DFT-PBEsol run on CsO3 (cesium ozonide) in P2_1/c, No. 14, (001) facet, 7.7-Å-thick slab finished: mean distance to the nearest neighbour = 1.755 Å, distance between the film's outermost nuclei = 6.234 Å, shortest distance between two atoms = 1.316 Å
DFT-PBEsol run on Ni2Sn3, (0001)-oriented film, approximately 12 Å thick, with Al on the outermost Sn sites finished: mean distance to the nearest neighbour = 2.515 Å, height between the outermost atoms = 9.972 Å, distance from a replaced site to the nearest atom of the rest of the film = 2.498 Å